Calculated properties

PBE0-D3(BJ)//ωB97X-D3(BJ) run on gaseous Co(acac)2⁻, triplet, anion of: bis(acetylacetonato)cobalt (remark: the singlet is spin-contaminated, so the true gap may differ much; a ground state's spin is unsure) finished: ΔE_elec(singlet − triplet) = 0.22 eV
PBE0-D3(BJ)//ωB97X-D3(BJ) run on gaseous IO⁺, triplet, cation of: iodine monoxide (remark: the singlet is spin-contaminated, so the true gap is probably about twice this) finished: ΔE_elec(singlet − triplet) = 0.33 eV
r²SCAN-D4//ωB97X-D3(BJ) run on gaseous Te(SiH3)⁺, triplet, cation of: (silyl)tellurium (remark: the singlet is spin-contaminated, so the true gap is probably about twice this) finished: ΔE_elec(singlet − triplet) = 0.33 eV
r²SCAN-D4//ωB97X-D3(BJ) run on gaseous NbMe3, name: trimethylniobium (remark: the singlet is spin-contaminated, so the true gap may differ much) finished: ΔE_elec(singlet − triplet) = 0.15 eV
B2GP-PLYP-D3(BJ)//ωB97X-D3(BJ) run on gaseous Mn(CO)3⁻, triplet, anion of: tricarbonylmanganese (remark: the singlet is spin-contaminated, so the true gap may differ much; a ground state's spin is unsure) finished: ΔE_elec(singlet − triplet) = -0.24 eV
ωB97M-V//ωB97X-D3(BJ) run on gaseous IrMeCl⁺, triplet, cation of: chloro(methyl)iridium (remark: the singlet is spin-contaminated, so the true gap is probably about twice this) finished: ΔE_elec(singlet − triplet) = 0.28 eV
r²SCAN-D4//ωB97X-D3(BJ) run on gaseous WCpH2⁻, triplet, anion of: (cyclopentadienyl)dihydridotungsten (remark: the singlet is spin-contaminated, so the true gap may differ much) finished: ΔE_elec(singlet − triplet) = 0.18 eV
ωB97M-V//ωB97X-D3(BJ) run on gaseous Fe(CO)4, name: tetracarbonyliron (remark: a ground state's spin is unsure) finished: ΔE_elec(singlet − triplet) = 0.45 eV
B2GP-PLYP-D3(BJ)//ωB97X-D3(BJ) run on gaseous Nb(NtBu)H2⁺, triplet, rearranged, cation of: (tert-butylimido)dihydridoniobium (remark: a ground state's spin is unsure) finished: ΔE_elec(singlet − triplet) = -0.32 eV
B2GP-PLYP-D3(BJ)//ωB97X-D3(BJ) run on gaseous MoCl4(OiPr)⁻, triplet, anion of: tetrachloro(isopropoxo)molybdenum (remark: the singlet is spin-contaminated, so the true gap is probably about twice this) finished: ΔE_elec(singlet − triplet) = 0.37 eV
B2GP-PLYP-D3(BJ)//ωB97X-D3(BJ) run on gaseous TiF2(NH3), name: amminedifluorotitanium (remark: the singlet is spin-contaminated, so the true gap is probably about twice this) finished: ΔE_elec(singlet − triplet) = 0.30 eV
B2GP-PLYP-D3(BJ)//ωB97X-D3(BJ) run on gaseous MoCl2(OMe)⁺, triplet, cation of: dichloro(methoxo)molybdenum (remark: the singlet is spin-contaminated, so the true gap is probably about twice this) finished: ΔE_elec(singlet − triplet) = 0.26 eV
PBE0-D3(BJ)//ωB97X-D3(BJ) run on gaseous Ge(CF3)⁻, triplet, anion of: (trifluoromethyl)germanium (remark: the singlet is spin-contaminated, so the true gap is probably about twice this) finished: ΔE_elec(singlet − triplet) = 0.25 eV
r²SCAN-D4//ωB97X-D3(BJ) run on gaseous IrI2⁻, triplet, anion of: iridium diiodide (remark: the singlet is spin-contaminated, so the true gap is probably about twice this) finished: ΔE_elec(singlet − triplet) = 0.44 eV
ωB97M-V//ωB97X-D3(BJ) run on gaseous PbH⁻, triplet, anion of: lead monohydride (remark: the singlet is spin-contaminated, so the true gap is probably about twice this) finished: ΔE_elec(singlet − triplet) = 0.17 eV
r²SCAN-D4//ωB97X-D3(BJ) run on gaseous ZrCpCl, name: chloro(cyclopentadienyl)zirconium (remark: the singlet is spin-contaminated, so the true gap is probably about twice this) finished: ΔE_elec(singlet − triplet) = 0.15 eV
B2GP-PLYP-D3(BJ)//ωB97X-D3(BJ) run on gaseous TiCl2(NMe2)⁻, triplet, anion of: dichloro(dimethylamido)titanium (remark: the singlet is spin-contaminated, so the true gap may differ much) finished: ΔE_elec(singlet − triplet) = 0.25 eV
PBE0-D3(BJ)//ωB97X-D3(BJ) run on gaseous RhO(OH), name: hydroxooxorhodium (remark: the singlet is spin-contaminated, so the true gap is probably about twice this) finished: ΔE_elec(singlet − triplet) = 0.17 eV
B2GP-PLYP-D3(BJ)//ωB97X-D3(BJ) run on gaseous Ni(O2CH)2, name: bis(formato)nickel (remark: the singlet is spin-contaminated, so the true gap may differ much; a ground state's spin is unsure) finished: ΔE_elec(singlet − triplet) = 0.28 eV
PBE0-D3(BJ)//ωB97X-D3(BJ) run on gaseous IrF2Cl, name: chlorodifluoroiridium (remark: the singlet is spin-contaminated, so the true gap is probably about twice this) finished: ΔE_elec(singlet − triplet) = 0.33 eV
r²SCAN-D4//ωB97X-D3(BJ) run on gaseous Mo(iPrCp)H, name: hydrido(isopropylcyclopentadienyl)molybdenum (remark: the singlet is spin-contaminated, so the true gap is probably about twice this; a ground state's spin is unsure) finished: ΔE_elec(singlet − triplet) = 0.24 eV
ωB97M-V//ωB97X-D3(BJ) run on gaseous RhBr(CO), name: bromo(carbonyl)rhodium (remark: the singlet is spin-contaminated, so the true gap may differ much) finished: ΔE_elec(singlet − triplet) = 0.16 eV
B2GP-PLYP-D3(BJ)//ωB97X-D3(BJ) run on gaseous WOCl2, name: dichlorooxotungsten (remark: the singlet is spin-contaminated, so the true gap may differ much; a ground state's spin is unsure) finished: ΔE_elec(singlet − triplet) = 0.04 eV
B2GP-PLYP-D3(BJ)//ωB97X-D3(BJ) run on gaseous Mn(CO)4⁻, triplet, anion of: tetracarbonylmanganese (remark: the singlet is spin-contaminated, so the true gap is probably about twice this) finished: ΔE_elec(singlet − triplet) = 0.60 eV
PBE0-D3(BJ)//ωB97X-D3(BJ) run on gaseous Ir(OAc)2⁺, triplet, cation of: bis(acetato)iridium (remark: the singlet is spin-contaminated, so the true gap is probably about twice this) finished: ΔE_elec(singlet − triplet) = 0.25 eV
B2GP-PLYP-D3(BJ)//ωB97X-D3(BJ) run on gaseous IrHF⁺, triplet, cation of: fluorohydridoiridium (remark: the singlet is spin-contaminated, so the true gap is probably about twice this) finished: ΔE_elec(singlet − triplet) = 0.33 eV
PBE0-D3(BJ)//ωB97X-D3(BJ) run on gaseous PtOF⁺, triplet, cation of: fluorooxoplatinum (remark: the singlet is spin-contaminated, so the true gap is probably about twice this) finished: ΔE_elec(singlet − triplet) = 0.14 eV
B2GP-PLYP-D3(BJ)//ωB97X-D3(BJ) run on gaseous IrF4⁻, triplet, anion of: iridium tetrafluoride (remark: the singlet is spin-contaminated, so the true gap is probably about twice this) finished: ΔE_elec(singlet − triplet) = 0.42 eV
ωB97M-V//ωB97X-D3(BJ) run on gaseous V(NH2)2⁺, triplet, cation of: diamidovanadium (remark: the singlet is spin-contaminated, so the true gap is probably about twice this) finished: ΔE_elec(singlet − triplet) = 0.49 eV
PBE0-D3(BJ)//ωB97X-D3(BJ) run on gaseous CuCl(OH)⁺, triplet, cation of: chloro(hydroxo)copper (remark: the singlet is spin-contaminated, so the true gap is probably about twice this; a ground state's spin is unsure) finished: ΔE_elec(singlet − triplet) = 0.11 eV
r²SCAN-D4//ωB97X-D3(BJ) run on gaseous WS, name: tungsten monosulfide (remark: the singlet is spin-contaminated, so the true gap is probably about twice this; a ground state's spin is unsure) finished: ΔE_elec(singlet − triplet) = -0.03 eV
PBE0-D3(BJ)//ωB97X-D3(BJ) run on gaseous RuF6, name: ruthenium hexafluoride (remark: the singlet is spin-contaminated, so the true gap is probably about twice this) finished: ΔE_elec(singlet − triplet) = 0.30 eV